Task: estimate the PBEsol result for wurtzite-structure AlN containing 8.33 at.% lithium and 8.33 at.% tantalum relative to total cations (zero stress, single Al40Li4Ta4N48 SQS, homogeneous polarization switching via the nonpolar h-BN-like phase) (remark: not checked against measurements).
Answer: ferroelectric switching barrier 55.3 meV per formula unit, ΔE between final and initial polarization states, E_final − E_initial, with dopants kept on their original sites -7.2 meV per formula unit and ferroelectric polarization Ps along c, half of the total reversal 2P_s 117.5 μC cm⁻²

Q: What does r2SCAN give for polar orthorhombic (Pca21) ZrO2 with Er on 6.25% of the cation sites and compensating vacancies on 1.56% of the O sites ((001) film at 0% biaxial strain, one quasi-random Zr30Er2O63 cell, uniform polarization reversal with the polar and spacer layers swapping roles) (remark: not checked against measurements)?
A: The ferroelectric switching barrier is 33.0 meV per formula unit, the ΔE between final and initial polarization states, E_final − E_initial, with dopants kept on their original sites is 14.9 meV per formula unit and the ferroelectric polarization Ps along c, half of the total reversal 2P_s is 46.0 μC cm⁻².

Q: What does PBEsol give for wurtzite AlN with Ca on 8.33% of the cation sites and Zr on 8.33% of the cation sites ((0001) film at +1% biaxial strain, one quasi-random Al40Ca4Zr4N48 cell, uniform polarization reversal through the layered hexagonal structure) (remark: not checked against measurements)?
A: The ferroelectric switching barrier is 256.0 meV per formula unit, the ΔE between final and initial polarization states, E_final − E_initial, with dopants kept on their original sites is 12.5 meV per formula unit and the ferroelectric polarization Ps along c, half of the total reversal 2P_s is 115.2 μC cm⁻².

Task: estimate the r2SCAN+rVV10 result for polar Pca2₁ ZrO2 with cation-site fractions of 3.12% Ge and 3.12% Ti (0 GPa, one Zr30GeTiO64 quasirandom supercell, spatially uniform +P to −P switching, cross-plane oxygen motion through Pbcm) (remark: not checked against measurements).
Answer: ferroelectric switching barrier 129.6 meV per formula unit, ΔE between final and initial polarization states, E_final − E_initial, with dopants kept on their original sites -0.2 meV per formula unit and ferroelectric polarization Ps along c, half of the total reversal 2P_s 72.7 μC cm⁻²

Q: What does LDA give for Pca2₁ Hf0.5Zr0.5O2 with 6.25% Al on cation sites, compensated by vacancies on 1.56% of O sites ((001) film, +1% biaxial strain, one Hf15Zr15Al2O63 SQS, lowest-barrier unconstrained switching path found, 32 f.u.) (remark: not checked against measurements; the path passes a structure below both polar states)?
A: The ferroelectric switching barrier is 22.1 meV per formula unit.

Task: estimate the PBEsol result for wurtzite GaN with Li on 8.33% of the cation sites and Hf on 16.7% of the cation sites (stress-free, one quasi-random Ga36Hf8Li4N48 cell, lowest unconstrained path found for polarization reversal in 48 formula units) (remark: not checked against measurements).
Answer: ferroelectric switching barrier 76.2 meV per formula unit

Task: estimate the r2SCAN+rVV10 result for Pca2₁ Hf0.5Zr0.5O2 with 6.25% Ag on cation sites, compensated by vacancies on 4.69% of O sites (0 GPa, one Hf15Zr15Ag2O61 quasirandom supercell, spatially uniform +P to −P switching, cross-plane oxygen motion through Pbcm) (remark: not checked against measurements).
Answer: ferroelectric switching barrier 171.6 meV per formula unit, ΔE between final and initial polarization states, E_final − E_initial, with dopants kept on their original sites 19.2 meV per formula unit and ferroelectric polarization Ps along c, half of the total reversal 2P_s 65.9 μC cm⁻²

Task: estimate the LDA result for polar orthorhombic (Pca21) ZrO2 ((101)-oriented film under -3% epitaxial (biaxial) strain, coherent switching in which polar and spacer layers interchange) (remark: not checked against measurements).
Answer: ferroelectric switching barrier 34.4 meV per formula unit and ferroelectric polarization Ps along c, half of the total reversal 2P_s 63.3 μC cm⁻²

Task: estimate the LDA result for Ca-substituted wurtzite Zn0.67Mg0.33O (4.17% cation-site substitution) (zero stress, single Zn30Mg16Ca2O48 SQS, lowest-energy unconstrained switching path found, 48 f.u. reversed) (remark: not checked against measurements; its saddle is one of uniform reversal).
Answer: ferroelectric switching barrier 48.3 meV per formula unit

Task: estimate the r2SCAN result for wurtzite-structure GaN containing 4.17 at.% beryllium and 4.17 at.% hafnium relative to total cations (zero stress, single Ga44Be2Hf2N48 SQS, lowest-energy unconstrained switching path found, 48 f.u. reversed) (remark: not checked against measurements).
Answer: ferroelectric switching barrier 108.5 meV per formula unit

Task: estimate the PBEsol result for Pca2₁ Hf0.5Zr0.5O2 with 6.25% Ho on cation sites, compensated by vacancies on 1.56% of O sites (zero stress, single Hf15Zr15Ho2O63 SQS, lowest-energy unconstrained switching path found, 32 f.u. reversed) (remark: not checked against measurements).
Answer: ferroelectric switching barrier 38.5 meV per formula unit

Task: estimate the HSE06 on r2SCAN+rVV10 geometries result for polar orthorhombic (Pca21) Hf0.5Zr0.5O2 with Sn on 6.25% of the cation sites ((001) film at +2% biaxial strain, one quasi-random Hf15Zr15Sn2O64 cell, uniform polarization reversal with oxygen crossing the cation planes, through Pbcm) (remark: not checked against measurements).
Answer: ferroelectric switching barrier 202.8 meV per formula unit